First-principles data

| compound | space group | system | measured | functional | remark | result |
|---|---|---|---|---|---|---|
| SrRhBi | P21/m | (010) surface, 9.0 Å film | - | PET-OMat-S (machine-learned potential) | - | surface energy 0.69 J/m² |
| Ba2IrO6 | P63mc | rhodium-for-iridium substitution, 1 of 4 replaced | - | DFT-PBEsol | - | density of states within about 0.4 eV of the Fermi level 0.611 states/eV per atom; spin polarisation near the Fermi level 1.75 %; net spin moment of the cell 0.668 μB; largest spin moment on one atom 0.255 μB |
| Cd4Hg3Se3Te4 | Cm | neutral missing tellurium atom (site 4 of 4), 42-atom host supercell | - | AM05 | - | computed gap between filled and empty levels 0.000 eV |
| beta-PbO | Pbcm | Na substituting for Pb, 1 in 16 | undoped PbO (orthorhombic, Pbcm): band gap 2.67 eV (300 K, indirect) | hybrid DFT (HSE06) | doubtful: the run may have ended in a false, metastable or unconverged electronic or spin state | computed widest gap near the Fermi level 2.508 eV; computed gap between filled and empty levels 0.000 eV |
| Mn6Fe6CoNi2 | Cm | - | - | DFT-PBEsol | doubtful | volume 10.2 Å³ per atom |
| InGa3Se3S | Pm | - | - | r²SCAN+D4+SOC | - | mean electron mass 0.17 electron masses |
| CaRhNiSi2 | I-4m2 | (100) surface, 5.9 Å film | - | DFT (LDA) | - | work function 4.26 eV |
| Ti3Ru | P4/mmm | tantalum-for-titanium substitution (14-fold site), 1 of 24 replaced | - | DFT (r2SCAN) | - | density of states within about 0.4 eV of the Fermi level 1.076 states/eV per atom |
| Ba4GeBr4 | P-1 | - | - | PBEsol+D3(BJ) | - | computed band gap 0.40 eV |
| Ga3AlP2Sb2 | P3m1 | neutral phosphorus-on-aluminum antisite, 32-atom simulation cell, with respect to the elemental phases | - | r²SCAN+rVV10+SOC | doubtful: it includes the strain energy of another functional's geometry | defect formation energy 2.07 eV |
| CoCuP | P4/nmm | - | - | DFT (r2SCAN) | - | density of states within about 0.4 eV of the Fermi level 0.514 states/eV per atom |
| AlB2-type BaGa2 | - | neutral missing barium atom, 24-atom host supercell | - | HISS+SOC | - | density of states within about 0.4 eV of the Fermi level 0.466 states/eV per atom |